Relaxed structures from a DFT study of Mg substituting for Al at the Σ5 (310)[001] symmetric tilt grain boundary in CsCl-type RhAl

They can include metastable forms and reference structures, such as a clean host or a free molecule. Learned potentials proposed many of the starting structures, and made any amorphous part.

A periodic cell (Al77MgRh78), relaxed in r2SCAN with the first 24 atoms held:
156
Lattice="8.9356 0 0 0 9.419 0 0 0 25.4271" pbc="T T T"
Rh 0 4.357 0
Rh 2.979 4.357 0
Rh 5.957 4.357 0
Al 1.489 8.92 0
Al 4.468 8.92 0
Al 7.446 8.92 0
Rh 0 1.324 1.293
Rh 2.979 1.324 1.293
Rh 5.957 1.324 1.293
Al 1.489 6.071 1.302
Al 4.468 6.071 1.302
Al 7.446 6.071 1.302
Al 1.489 3.238 1.938
Al 4.468 3.238 1.938
Al 7.446 3.238 1.938
Al 1.489 3.238 23.49
Al 4.468 3.238 23.49
Al 7.446 3.238 23.49
Rh 0 1.324 24.134
Rh 2.979 1.324 24.134
Rh 5.957 1.324 24.134
Al 1.489 6.071 24.125
Al 4.468 6.071 24.125
Al 7.446 6.071 24.125
Rh 0 7.962 2.076
Rh 2.978 7.962 2.075
Rh 5.957 7.962 2.076
Al 1.489 0.446 3.055
Al 4.468 0.446 3.056
Al 7.446 0.446 3.056
Rh -0.001 5.103 3.055
Rh 2.978 5.103 3.055
Rh 5.957 5.103 3.057
Rh -0.001 2.352 4.02
Rh 2.978 2.352 4.02
Rh 5.957 2.352 4.021
Al 1.489 7.059 3.966
Al 4.467 7.059 3.967
Al 7.446 7.059 3.967
Al 1.489 4.203 4.946
Al 4.466 4.204 4.947
Al 7.446 4.204 4.947
Rh -0.001 8.934 4.95
Rh 2.978 8.934 4.95
Rh 5.956 8.934 4.952
Al 1.488 1.415 5.873
Al 4.465 1.415 5.874
Al 7.447 1.415 5.873
Rh -0.001 6.111 5.853
Rh 2.978 6.111 5.853
Rh 5.956 6.112 5.856
Rh 5.956 3.304 6.85
Al 1.488 7.998 6.836
Al 4.466 7.997 6.835
Al 7.447 7.997 6.835
Rh -0.001 3.304 6.851
Rh 2.977 3.304 6.851
Rh 0.001 0.474 7.75
Rh 2.976 0.474 7.75
Rh 5.956 0.477 7.752
Al 1.488 5.212 7.761
Al 4.465 5.212 7.761
Al 7.447 5.212 7.761
Al 1.488 2.354 8.737
Al 4.471 2.357 8.733
Al 7.441 2.357 8.733
Rh 0.001 7.063 8.686
Rh 2.975 7.063 8.686
Rh 5.956 7.062 8.688
Rh 2.977 4.315 9.652
Rh 5.956 4.31 9.653
Rh 8.934 4.315 9.652
Al 1.488 8.967 9.684
Al 4.467 8.963 9.654
Al 7.443 8.963 9.653
Rh 3.006 1.463 10.587
Rh 5.955 1.451 10.628
Rh 8.905 1.463 10.587
Al 1.488 6.178 10.777
Al 4.468 6.17 10.766
Al 7.443 6.17 10.766
Al 1.487 3.343 11.404
Al 4.465 3.342 11.412
Al 7.446 3.342 11.411
Rh 3.003 8.067 11.429
Rh 5.955 8.086 11.423
Rh 8.907 8.067 11.429
Al 4.477 0.5 12.715
Al 7.438 0.5 12.715
Mg 1.489 0.571 12.715
Rh 2.981 5.067 12.716
Rh 5.956 5.06 12.716
Rh 8.932 5.067 12.716
Al 1.491 3.343 14.026
Al 4.468 3.342 14.019
Al 7.449 3.342 14.019
Rh 3.007 8.065 13.998
Rh 5.959 8.085 14.003
Rh 8.912 8.065 13.997
Al 1.49 6.179 14.654
Al 4.471 6.17 14.665
Al 7.446 6.171 14.665
Rh 5.959 1.449 14.802
Rh 3.01 1.462 14.842
Rh 8.909 1.462 14.842
Al 1.491 8.964 15.744
Rh 0.001 4.314 15.777
Rh 2.98 4.314 15.777
Rh 5.958 4.309 15.776
Al 4.471 8.961 15.774
Al 7.447 8.961 15.774
Al 1.49 2.354 16.692
Al 4.473 2.357 16.696
Al 7.444 2.357 16.696
Rh 0.004 7.063 16.743
Rh 2.978 7.063 16.743
Rh 5.959 7.062 16.74
Rh 0.003 0.474 17.678
Rh 2.978 0.474 17.678
Rh 5.958 0.477 17.676
Al 1.49 5.212 17.667
Al 4.468 5.212 17.667
Al 7.449 5.212 17.667
Rh 0.001 3.303 18.577
Rh 2.979 3.303 18.577
Rh 5.958 3.304 18.578
Al 1.49 7.997 18.591
Al 4.468 7.996 18.592
Al 7.449 7.996 18.592
Al 1.49 1.415 19.555
Al 4.467 1.415 19.555
Al 7.448 1.415 19.555
Rh 0.001 6.111 19.575
Rh 2.979 6.111 19.575
Rh 5.957 6.111 19.573
Al 1.49 4.203 20.482
Al 4.468 4.203 20.482
Al 7.447 4.203 20.482
Rh 0.001 8.933 20.477
Rh 2.979 8.933 20.477
Rh 5.958 8.934 20.476
Rh 0 2.351 21.407
Rh 2.978 2.351 21.407
Rh 5.957 2.352 21.407
Al 1.489 7.058 21.461
Al 4.468 7.058 21.461
Al 7.447 7.058 21.461
Al 1.489 0.447 22.372
Al 4.468 0.447 22.371
Al 7.446 0.447 22.371
Rh 0 5.103 22.373
Rh 2.979 5.103 22.373
Rh 5.957 5.104 22.372
Rh -0.001 7.962 23.352
Rh 2.978 7.962 23.351
Rh 5.957 7.962 23.351

A periodic cell (Al77MgRh78), relaxed in r2SCAN with the first 24 atoms held:
156
Lattice="8.9356 0 0 0 9.419 0 0 0 25.4271" pbc="T T T"
Rh 0 4.357 0
Rh 2.979 4.357 0
Rh 5.957 4.357 0
Al 1.489 8.92 0
Al 4.468 8.92 0
Al 7.446 8.92 0
Rh 0 1.324 1.293
Rh 2.979 1.324 1.293
Rh 5.957 1.324 1.293
Al 1.489 6.071 1.302
Al 4.468 6.071 1.302
Al 7.446 6.071 1.302
Al 1.489 3.238 1.938
Al 4.468 3.238 1.938
Al 7.446 3.238 1.938
Al 1.489 3.238 23.49
Al 4.468 3.238 23.49
Al 7.446 3.238 23.49
Rh 0 1.324 24.134
Rh 2.979 1.324 24.134
Rh 5.957 1.324 24.134
Al 1.489 6.071 24.125
Al 4.468 6.071 24.125
Al 7.446 6.071 24.125
Rh 0 7.959 2.076
Rh 2.979 7.959 2.076
Rh 5.957 7.959 2.076
Al 1.489 0.441 3.055
Al 4.468 0.441 3.056
Al 7.446 0.441 3.056
Rh 2.978 5.098 3.056
Rh 5.957 5.098 3.058
Rh 8.935 5.098 3.056
Rh -0.001 2.343 4.019
Rh 2.978 2.343 4.019
Rh 5.957 2.344 4.021
Al 1.489 7.05 3.968
Al 4.468 7.05 3.969
Al 7.445 7.05 3.969
Al 1.488 4.191 4.949
Al 4.466 4.191 4.951
Al 7.447 4.191 4.951
Rh 2.978 8.922 4.95
Rh 5.956 8.923 4.953
Rh 8.935 8.923 4.95
Al 1.488 1.402 5.875
Al 4.466 1.403 5.875
Al 7.446 1.403 5.875
Rh -0.001 6.097 5.856
Rh 2.977 6.097 5.856
Rh 5.956 6.097 5.859
Rh 0.001 3.283 6.849
Rh 2.975 3.283 6.849
Al 1.488 7.982 6.836
Al 4.466 7.982 6.837
Al 7.446 7.982 6.837
Rh 5.956 3.287 6.854
Rh 0 0.459 7.748
Rh 2.976 0.459 7.748
Rh 5.956 0.46 7.755
Al 1.488 5.189 7.766
Al 4.462 5.188 7.767
Al 7.449 5.188 7.767
Al 4.465 2.335 8.743
Al 7.446 2.335 8.743
Rh -0.001 7.044 8.687
Rh 2.976 7.044 8.687
Rh 5.955 7.04 8.688
Al 1.488 2.332 8.766
Rh 2.989 4.291 9.636
Rh 8.922 4.29 9.635
Rh 5.956 4.287 9.657
Al 1.487 8.937 9.66
Al 4.47 8.936 9.654
Al 7.44 8.935 9.653
Rh 3.016 1.374 10.612
Rh 5.955 1.429 10.634
Rh 8.893 1.374 10.612
Al 1.488 6.131 10.774
Al 4.464 6.145 10.764
Al 7.447 6.145 10.764
Al 4.455 3.33 11.408
Al 7.454 3.33 11.408
Rh 2.978 8.045 11.428
Rh 8.931 8.046 11.428
Rh 5.955 8.062 11.424
Mg 1.487 3.272 11.492
Al 1.49 0.462 12.689
Al 4.465 0.502 12.7
Al 7.451 0.502 12.7
Rh 5.957 5.069 12.711
Rh 3.004 5.129 12.767
Rh 8.91 5.13 12.767
Al 4.464 3.378 14.014
Al 7.455 3.379 14.014
Rh 0 8.112 14.004
Rh 2.984 8.112 14.004
Rh 5.96 8.114 14
Al 1.492 3.426 14.076
Al 1.491 6.207 14.666
Al 4.477 6.198 14.659
Al 7.44 6.198 14.659
Rh 0.009 1.485 14.774
Rh 2.975 1.485 14.774
Rh 5.96 1.478 14.779
Rh 2.99 4.336 15.798
Rh 5.959 4.329 15.776
Rh 8.928 4.336 15.798
Al 1.492 8.994 15.765
Al 4.47 8.996 15.765
Al 7.449 8.996 15.765
Al 1.491 2.373 16.686
Al 4.47 2.372 16.677
Al 7.448 2.372 16.677
Rh 0.001 7.088 16.739
Rh 2.982 7.088 16.739
Rh 5.959 7.086 16.735
Rh 0.002 0.5 17.666
Rh 2.98 0.5 17.666
Rh 5.958 0.499 17.667
Al 1.491 5.234 17.673
Al 4.474 5.234 17.672
Al 7.443 5.234 17.672
Rh 0.001 3.318 18.575
Rh 2.981 3.318 18.575
Rh 5.959 3.317 18.572
Al 1.491 8.015 18.589
Al 4.469 8.016 18.589
Al 7.447 8.016 18.589
Al 1.49 1.432 19.552
Al 4.469 1.431 19.552
Al 7.447 1.431 19.552
Rh 0 6.127 19.573
Rh 2.98 6.127 19.573
Rh 5.958 6.128 19.573
Al 1.49 4.214 20.479
Al 4.469 4.214 20.479
Al 7.447 4.214 20.479
Rh 0.001 8.947 20.472
Rh 2.979 8.947 20.472
Rh 5.958 8.947 20.472
Rh 0 2.361 21.406
Rh 2.979 2.361 21.406
Rh 5.957 2.361 21.406
Al 1.49 7.068 21.461
Al 4.468 7.068 21.461
Al 7.447 7.068 21.461
Al 1.49 0.454 22.369
Al 4.468 0.454 22.369
Al 7.447 0.454 22.369
Rh 0 5.11 22.371
Rh 2.979 5.11 22.371
Rh 5.957 5.11 22.37
Rh -0.001 7.966 23.351
Rh 2.978 7.966 23.352
Rh 5.956 7.966 23.351

A periodic cell (Al77MgRh78), relaxed in r2SCAN with the first 24 atoms held:
156
Lattice="8.9356 0 0 0 9.419 0 0 0 25.4271" pbc="T T T"
Rh 0 4.357 0
Rh 2.979 4.357 0
Rh 5.957 4.357 0
Al 1.489 8.92 0
Al 4.468 8.92 0
Al 7.446 8.92 0
Rh 0 1.324 1.293
Rh 2.979 1.324 1.293
Rh 5.957 1.324 1.293
Al 1.489 6.071 1.302
Al 4.468 6.071 1.302
Al 7.446 6.071 1.302
Al 1.489 3.238 1.938
Al 4.468 3.238 1.938
Al 7.446 3.238 1.938
Al 1.489 3.238 23.49
Al 4.468 3.238 23.49
Al 7.446 3.238 23.49
Rh 0 1.324 24.134
Rh 2.979 1.324 24.134
Rh 5.957 1.324 24.134
Al 1.489 6.071 24.125
Al 4.468 6.071 24.125
Al 7.446 6.071 24.125
Rh 0 7.965 2.075
Rh 2.979 7.964 2.075
Rh 5.957 7.965 2.076
Al 1.489 0.451 3.058
Al 4.467 0.451 3.058
Al 7.446 0.451 3.058
Rh -0.001 5.108 3.055
Rh 2.978 5.108 3.055
Rh 5.957 5.109 3.057
Rh 0 2.36 4.018
Rh 2.978 2.36 4.018
Rh 5.957 2.361 4.02
Al 1.489 7.066 3.968
Al 4.467 7.066 3.969
Al 7.447 7.066 3.969
Al 4.466 4.214 4.949
Al 7.447 4.214 4.95
Al 1.488 4.215 4.95
Rh 0 8.944 4.954
Rh 2.977 8.944 4.954
Rh 5.956 8.946 4.954
Al 1.488 1.43 5.873
Al 4.464 1.431 5.873
Al 7.448 1.431 5.873
Rh 0.001 6.122 5.855
Rh 2.976 6.122 5.855
Rh 5.956 6.123 5.856
Rh 0.001 3.319 6.848
Rh 2.976 3.319 6.848
Al 1.488 8.01 6.844
Al 4.467 8.011 6.837
Al 7.445 8.011 6.837
Rh 5.956 3.318 6.852
Rh 0 0.5 7.753
Rh 2.976 0.5 7.753
Rh 5.956 0.5 7.751
Al 1.488 5.237 7.786
Al 4.466 5.227 7.765
Al 7.446 5.227 7.765
Al 1.488 2.373 8.742
Al 4.467 2.375 8.742
Al 7.444 2.375 8.742
Rh 2.997 7.094 8.681
Rh 5.955 7.077 8.69
Rh 8.914 7.094 8.682
Rh 2.999 4.301 9.641
Rh 8.912 4.301 9.641
Al 4.477 8.992 9.641
Al 7.434 8.991 9.641
Rh 5.956 4.329 9.659
Al 1.487 8.972 9.664
Rh 2.976 1.476 10.627
Rh 5.955 1.468 10.637
Rh 8.933 1.475 10.627
Mg 1.488 6.19 10.832
Al 4.456 6.188 10.789
Al 7.454 6.188 10.789
Al 1.487 3.359 11.405
Al 4.468 3.358 11.414
Al 7.443 3.358 11.414
Rh 5.955 8.103 11.418
Rh 3.022 8.176 11.436
Rh 8.887 8.176 11.437
Al 1.49 0.503 12.715
Al 4.478 0.505 12.717
Al 7.437 0.506 12.717
Rh 5.957 5.065 12.733
Rh 3.007 5.008 12.782
Rh 8.907 5.008 12.782
Al 1.491 3.311 14.02
Al 4.477 3.317 14.022
Al 7.441 3.317 14.022
Rh 0.005 8.062 14
Rh 2.979 8.062 14
Rh 5.96 8.066 14.001
Al 1.491 6.149 14.656
Al 4.47 6.157 14.67
Al 7.448 6.157 14.67
Rh 0.002 1.422 14.797
Rh 2.982 1.422 14.797
Rh 5.96 1.425 14.798
Rh 0.001 4.282 15.781
Rh 2.98 4.282 15.781
Rh 5.959 4.287 15.779
Al 1.492 8.941 15.769
Al 4.468 8.939 15.769
Al 7.45 8.939 15.769
Al 1.491 2.334 16.687
Al 4.468 2.334 16.688
Al 7.449 2.334 16.689
Rh 0.003 7.042 16.74
Rh 2.979 7.042 16.74
Rh 5.959 7.043 16.739
Rh 0.002 0.461 17.671
Rh 2.98 0.461 17.671
Rh 5.958 0.461 17.67
Al 1.491 5.192 17.666
Al 4.468 5.193 17.667
Al 7.449 5.193 17.667
Rh 0.001 3.287 18.575
Rh 2.98 3.287 18.575
Rh 5.958 3.287 18.575
Al 1.49 7.982 18.592
Al 4.468 7.982 18.591
Al 7.448 7.982 18.591
Al 1.49 1.404 19.554
Al 4.469 1.404 19.554
Al 7.447 1.404 19.554
Rh 0.001 6.099 19.572
Rh 2.979 6.099 19.572
Rh 5.957 6.099 19.571
Al 1.49 4.193 20.48
Al 4.468 4.193 20.48
Al 7.447 4.193 20.48
Rh 0.001 8.924 20.474
Rh 2.979 8.924 20.474
Rh 5.958 8.924 20.473
Rh 0 2.344 21.405
Rh 2.979 2.344 21.405
Rh 5.957 2.344 21.406
Al 1.49 7.051 21.46
Al 4.468 7.051 21.46
Al 7.447 7.051 21.459
Al 1.489 0.443 22.372
Al 4.468 0.443 22.372
Al 7.446 0.443 22.372
Rh 0 5.099 22.371
Rh 2.979 5.099 22.371
Rh 5.957 5.099 22.371
Rh -0.001 7.96 23.35
Rh 5.957 7.96 23.35
Rh 2.978 7.96 23.35

A periodic cell (Al77MgRh78), relaxed in r2SCAN with the first 24 atoms held:
156
Lattice="8.9356 0 0 0 9.419 0 0 0 25.4271" pbc="T T T"
Rh 0 4.357 0
Rh 2.979 4.357 0
Rh 5.957 4.357 0
Al 1.489 8.92 0
Al 4.468 8.92 0
Al 7.446 8.92 0
Rh 0 1.324 1.293
Rh 2.979 1.324 1.293
Rh 5.957 1.324 1.293
Al 1.489 6.071 1.302
Al 4.468 6.071 1.302
Al 7.446 6.071 1.302
Al 1.489 3.238 1.938
Al 4.468 3.238 1.938
Al 7.446 3.238 1.938
Al 1.489 3.238 23.49
Al 4.468 3.238 23.49
Al 7.446 3.238 23.49
Rh 0 1.324 24.134
Rh 2.979 1.324 24.134
Rh 5.957 1.324 24.134
Al 1.489 6.071 24.125
Al 4.468 6.071 24.125
Al 7.446 6.071 24.125
Rh 0 7.963 2.071
Rh 2.979 7.963 2.071
Rh 5.957 7.963 2.075
Al 1.489 0.448 3.057
Al 4.467 0.448 3.058
Al 7.446 0.448 3.058
Rh -0.001 5.104 3.053
Rh 2.978 5.104 3.053
Rh 5.957 5.105 3.056
Rh -0.001 2.356 4.02
Rh 2.978 2.356 4.02
Rh 5.957 2.356 4.02
Al 1.489 7.062 3.966
Al 4.467 7.062 3.966
Al 7.447 7.062 3.967
Al 1.489 4.208 4.949
Rh 0 8.935 4.945
Rh 2.977 8.935 4.945
Al 4.466 4.207 4.95
Al 7.447 4.207 4.95
Rh 5.956 8.938 4.952
Rh 0 6.116 5.848
Rh 2.977 6.116 5.848
Al 1.488 1.421 5.875
Al 4.469 1.421 5.873
Al 7.443 1.421 5.873
Rh 5.956 6.116 5.853
Al 4.466 8.003 6.838
Al 7.446 8.003 6.838
Rh 0 3.314 6.853
Rh 2.977 3.314 6.853
Rh 5.956 3.307 6.854
Al 1.488 8.006 6.851
Rh 3.002 0.502 7.726
Rh 8.91 0.502 7.726
Rh 5.956 0.482 7.759
Al 1.488 5.216 7.763
Al 4.468 5.213 7.758
Al 7.444 5.213 7.758
Al 4.463 2.354 8.748
Al 7.449 2.354 8.748
Rh 2.999 7.039 8.682
Rh 8.912 7.039 8.682
Rh 5.956 7.066 8.689
Al 1.488 2.346 8.754
Rh 5.956 4.312 9.65
Rh 2.978 4.308 9.655
Rh 8.934 4.308 9.655
Mg 1.487 8.981 9.658
Al 4.451 8.969 9.66
Al 7.459 8.969 9.66
Rh 5.955 1.453 10.634
Rh 3.001 1.477 10.678
Rh 8.909 1.477 10.678
Al 1.487 6.199 10.76
Al 4.47 6.174 10.762
Al 7.44 6.174 10.762
Al 1.487 3.361 11.411
Al 4.474 3.356 11.412
Al 7.437 3.356 11.412
Rh 5.955 8.092 11.422
Rh 3.013 8.065 11.468
Rh 8.896 8.066 11.468
Al 1.489 0.487 12.697
Al 4.476 0.504 12.717
Al 7.438 0.504 12.717
Rh 2.977 5.073 12.717
Rh 5.956 5.07 12.717
Rh 8.934 5.073 12.718
Al 1.49 3.35 14.015
Al 4.468 3.35 14.016
Al 7.447 3.35 14.016
Rh 0.002 8.094 14.021
Rh 2.98 8.094 14.021
Rh 5.959 8.091 14.004
Al 1.49 6.178 14.659
Al 4.468 6.179 14.658
Al 7.447 6.179 14.658
Rh 0.002 1.456 14.792
Rh 2.98 1.456 14.792
Rh 5.958 1.455 14.795
Rh 0 4.313 15.773
Rh 2.979 4.313 15.773
Rh 5.957 4.313 15.774
Al 1.49 8.973 15.78
Al 4.472 8.97 15.775
Al 7.444 8.97 15.775
Al 1.49 2.358 16.683
Al 4.467 2.358 16.684
Al 7.448 2.358 16.684
Rh 0.001 7.066 16.744
Rh 2.979 7.066 16.744
Rh 5.958 7.065 16.738
Rh 0 0.483 17.673
Rh 2.979 0.483 17.672
Rh 5.957 0.483 17.672
Al 1.49 5.213 17.666
Al 4.468 5.213 17.666
Al 7.447 5.213 17.666
Rh 0.001 3.305 18.573
Rh 2.979 3.305 18.573
Rh 5.958 3.305 18.573
Al 1.49 7.999 18.593
Al 4.468 7.999 18.592
Al 7.446 7.999 18.591
Al 1.489 1.419 19.554
Al 4.468 1.42 19.555
Al 7.446 1.42 19.555
Rh -0.001 6.113 19.573
Rh 2.978 6.113 19.573
Rh 5.957 6.114 19.571
Al 1.489 4.205 20.479
Al 4.468 4.205 20.479
Al 7.446 4.205 20.479
Rh 0 8.937 20.474
Rh 2.979 8.936 20.474
Rh 5.957 8.937 20.474
Rh 0 2.353 21.406
Rh 2.978 2.353 21.406
Rh 5.957 2.354 21.406
Al 1.489 7.06 21.46
Al 4.468 7.06 21.46
Al 7.446 7.06 21.46
Al 1.489 0.449 22.371
Al 4.468 0.449 22.371
Al 7.446 0.449 22.371
Rh 0 5.104 22.371
Rh 2.978 5.104 22.371
Rh 5.957 5.105 22.37
Rh 5.956 7.963 23.35
Rh 2.978 7.963 23.35
Rh 8.935 7.963 23.35

A slab (Al77MgRh78), relaxed in r2SCAN with the first 24 atoms held:
156
Lattice="8.9356 0 0 0 9.419 0 0 0 38.47" pbc="T T F"
Al 1.491 3.22 15.878
Al 4.47 3.22 15.878
Al 7.448 3.22 15.878
Rh 0.002 1.298 16.538
Rh 2.98 1.298 16.538
Rh 5.959 1.298 16.538
Al 1.491 6.065 16.52
Al 4.47 6.065 16.52
Al 7.448 6.065 16.52
Rh 0.002 4.334 17.822
Rh 2.98 4.334 17.822
Rh 5.959 4.334 17.822
Al 1.491 8.882 17.813
Al 4.47 8.882 17.813
Al 7.448 8.882 17.813
Rh 0.002 1.294 19.109
Rh 2.98 1.294 19.109
Rh 5.959 1.294 19.109
Al 1.491 6.041 19.126
Al 4.47 6.041 19.126
Al 7.448 6.041 19.126
Al 1.491 3.213 19.758
Al 4.47 3.213 19.758
Al 7.448 3.213 19.758
Mg 1.492 3.279 6.228
Al 4.48 3.181 6.518
Al 7.438 3.181 6.518
Rh 2.999 1.362 7.348
Rh 8.919 1.361 7.349
Rh 5.959 1.368 7.353
Al 1.491 8.909 8.136
Al 4.463 8.9 8.127
Al 7.454 8.9 8.127
Rh 3.003 4.24 8.218
Rh 5.959 4.24 8.212
Rh 8.916 4.24 8.217
Al 1.491 2.392 9.063
Al 4.466 2.372 9.125
Al 7.452 2.371 9.125
Rh 0.003 7.111 9.133
Rh 2.978 7.111 9.133
Rh 5.958 7.108 9.132
Al 1.491 5.218 9.976
Al 4.463 5.223 9.983
Al 7.455 5.223 9.982
Rh 0.006 0.485 10.099
Rh 2.976 0.486 10.099
Rh 5.959 0.481 10.096
Al 1.491 7.982 10.948
Al 4.468 7.982 10.946
Al 7.449 7.982 10.946
Rh 0.007 3.305 11.014
Rh 2.976 3.305 11.014
Rh 5.96 3.309 11.013
Al 1.491 1.415 11.941
Al 4.469 1.413 11.943
Al 7.449 1.413 11.943
Rh 0.003 6.097 11.976
Rh 2.979 6.097 11.976
Rh 5.959 6.096 11.973
Al 1.491 4.202 12.872
Al 4.468 4.203 12.87
Al 7.45 4.203 12.87
Rh 0.001 8.921 12.865
Rh 2.98 8.921 12.865
Rh 5.958 8.921 12.866
Rh 0.001 2.344 13.823
Rh 2.98 2.344 13.823
Rh 5.959 2.344 13.822
Al 1.491 7.047 13.834
Al 4.47 7.046 13.833
Al 7.447 7.046 13.833
Al 1.491 0.436 14.751
Al 4.469 0.436 14.752
Al 7.448 0.436 14.752
Rh 0.002 5.091 14.782
Rh 2.98 5.091 14.782
Rh 5.959 5.09 14.78
Rh 0.002 7.951 15.736
Rh 2.981 7.951 15.737
Rh 5.959 7.951 15.738
Rh 0.001 7.935 19.903
Rh 2.979 7.935 19.903
Rh 5.958 7.935 19.902
Al 1.491 0.422 20.874
Al 4.469 0.421 20.874
Al 7.448 0.421 20.874
Rh 0.002 5.08 20.887
Rh 2.98 5.08 20.887
Rh 5.959 5.079 20.887
Rh 0.001 2.323 21.838
Rh 2.98 2.323 21.838
Rh 5.958 2.323 21.838
Al 1.491 7.028 21.795
Al 4.469 7.028 21.795
Al 7.448 7.028 21.795
Al 1.491 4.175 22.772
Al 4.47 4.175 22.772
Al 7.448 4.175 22.772
Rh 0.002 8.91 22.782
Rh 2.98 8.91 22.781
Rh 5.959 8.91 22.781
Al 1.491 1.391 23.691
Al 4.47 1.391 23.691
Al 7.448 1.391 23.691
Rh 0.002 6.085 23.699
Rh 2.981 6.085 23.698
Rh 5.959 6.085 23.698
Al 1.491 7.977 24.65
Al 4.47 7.977 24.65
Al 7.448 7.977 24.65
Rh 0.002 3.262 24.662
Rh 2.981 3.262 24.662
Rh 5.959 3.262 24.662
Rh 0.002 0.46 25.596
Rh 2.98 0.46 25.596
Rh 5.959 0.46 25.596
Al 1.491 5.153 25.599
Al 4.47 5.153 25.599
Al 7.448 5.153 25.599
Rh 0.002 7.05 26.519
Rh 2.98 7.05 26.519
Rh 5.959 7.05 26.519
Al 1.491 2.33 26.577
Al 4.47 2.33 26.577
Al 7.448 2.33 26.577
Rh 0.002 4.205 27.452
Rh 2.981 4.205 27.452
Rh 5.959 4.205 27.452
Al 1.491 8.97 27.482
Al 4.47 8.97 27.482
Al 7.448 8.97 27.482
Al 1.491 6.105 28.412
Al 4.469 6.105 28.412
Al 7.448 6.105 28.412
Rh 0.003 1.449 28.513
Rh 2.981 1.449 28.513
Rh 5.96 1.449 28.513
Rh 0.002 8.019 29.275
Rh 2.981 8.019 29.275
Rh 5.959 8.019 29.275
Al 1.491 3.329 29.484
Al 4.47 3.329 29.484
Al 7.448 3.329 29.485
Rh 0.001 5.222 30.194
Rh 2.98 5.222 30.194
Rh 5.958 5.222 30.194
Al 1.491 0.413 30.345
Al 4.47 0.413 30.345
Al 7.449 0.413 30.345
Al 1.491 6.962 31.218
Al 4.47 6.962 31.218
Al 7.448 6.962 31.218
Rh 0.002 8.768 31.983
Rh 2.981 8.768 31.983
Rh 5.959 8.768 31.983
